DFT results

formula  symmetry  system  method  remark  result
GaVO4  I41/a  -  DFT (r2SCAN)  -  hole effective mass (harmonic mean over directions) 2.542 mₑ
SrNiGe2  Cmcm, orthorhombic  +2.4% biaxial strain in (010), no Poisson relaxation  DFT (r2SCAN)  -  D(E) averaged from about 0.2 eV below to about 0.2 eV above E_F 0.526 states/eV per atom; strain energy E_s 10.64 meV/atom; mean biaxial stress (tension positive) 3.549 GPa
cubic NaTaO3  Pm-3m  -  PET-OMat-S (machine-learned potential)  -  polycrystalline P-wave velocity 7.144 km/s; transverse wave speed c_T in a polycrystalline solid 4.058 km/s; Debye characteristic temperature from elastic data 577.2 K
TaNbAs2  Imm2  +2.4% biaxial strain in the (001) plane  DFT (r2SCAN)  -  strain energy E_s 19.91 meV/atom; mean biaxial stress (tension positive) 7.631 GPa
Rb2Sc2P2S  I4/mmm, tetragonal  -  WC  doubtful: it includes the strain energy of another functional's geometry  E_form -1.1 eV atom⁻¹
Ba2Ta3O8  C2/m  -  DFT (r2SCAN)  -  average volume per atom 16 Å^3/atom
ordered Sn0.5Ge0.5  C2/m, monoclinic  under biaxial strain of -2.4% in the (010) plane  revTPSS  -  average volume per atom 22 Å^3/atom
Li3YAs2  P-3m1  -  WC  doubtful: the gap is so narrow that the bands may be crossed or inverted  calculated lowest direct band-gap energy E_dir 1.109 eV